Simulation summary

Within a search for surface states (r²SCAN+rVV10), MgZn2Be3Te6 (C2) (remark: may differ on a face or cut of like energy) is found to have a calculated energy depth to which empty surface states extend into the bandgap of 0.23 eV, a calculated in-gap extent of occupied surface states above the bulk VBM of 0.00 eV and a calculated total extent of surface states into the band gap of 0.23 eV.
Li2Mg3BeIn2Te8 (P-4) was studied in r²SCAN+rVV10, where its incompressibility equals 35 GPa.
GaMnN₂(001) surface (#33) was studied in r2SCAN, where its specific surface energy equals 1.27 J/m2.
Ti₂Si₃Se (#63) was studied in r2SCAN, where its mean atomic volume equals 15.3 Å^3/atom.